Simulation summary

1. clean W(110) surface, bis(ethylbenzene)molybdenum adsorbed on a full inhibitor layer of butanethiol (bound by BuSH → C4H9* + S* + ½ H2; 2.7 per nm²), 1.48 nm² surface unit cell: rev-vdW-DF2//r2SCAN+rVV10 (remark: not checked against measurements; a structure isn't fully relaxed) molecular adsorption energy (negative if bound) -0.84 eV
2. amorphous SiO2 with 4.1 OH per nm², MoO2Cl2 adsorbed on a full inhibitor layer of trimethoxy(phenyl)silane (bound by SiPh(OMe)3 + H* → SiC8H11O2* + CH4O; 2.1 per nm²), 1.45 nm² cell: ωB97M-V//r2SCAN+rVV10 (remark: not checked against measurements; one patch of a glass that a learned potential made; the slab has a lower form) molecular adsorption energy (negative if bound) -0.80 eV
3. clean Ru(0001) surface, TiBr4 adsorbed, 1.01 nm² surface unit cell: optB88-vdW//r2SCAN+rVV10 (remark: not checked against measurements; the adsorbed molecule has a nearly broken bond) molecular adsorption energy (negative if bound) -3.64 eV
4. amorphous Si₃N₄ film surface with NH₂ and NH site densities of 4.3 and 4.3 nm⁻², respectively, methoxo(methyl)bis(methylcyclopentadienyl)hafnium adsorbed on a full inhibitor layer of acetylacetone (enol) (bound by Hacac + NH2* → C5H7O2* + NH3; 3.4 per nm²), less one molecule per cell,, 1.16 nm² surface unit cell: optB88-vdW//r2SCAN+rVV10 (remark: not checked against measurements; one patch of a glass that a learned potential made; the slab has a lower form) molecular adsorption energy (negative if bound) -1.20 eV
5. pristine TiN(100), tricarbonyl(trimethylenemethane)ruthenium adsorbed on a full inhibitor layer of butylamine (bound by BuNH2 → C4H10N* + ½ H2; 5.6 per nm²), 1.78 nm² surface unit cell: r2SCAN+rVV10 (remark: not checked against measurements; its electronic state is in doubt) molecular adsorption energy (negative if bound) -0.30 eV
6. non-crystalline Al₂O₃ with 7.2 surface OH groups per square nanometer, MoO2Cl2 adsorbed on a full inhibitor layer of 1-octanethiol (bound by OctSH + OH* → C8H17S* + H2O; 4.5 per nm²), less one molecule per cell,, 1.11 nm² surface unit cell: HSE06-D3(BJ)//r2SCAN+rVV10 (remark: not checked against measurements; includes a rearrangement of the surface; one patch of a glass that a learned potential made; the slab has a lower form) molecular adsorption energy (negative if bound) -1.33 eV
7. amorphous HfO2 with 6.7 OH per nm², HfCl4 adsorbed on a full inhibitor layer of butylamine (bound by BuNH2 + OH* → C4H10N* + H2O; 4.2 per nm²), 1.19 nm² cell: r2SCAN+rVV10 (remark: not checked against measurements; it binds more strongly between the inhibitors; one patch of a glass that a learned potential made) molecular adsorption energy (negative if bound) -0.78 eV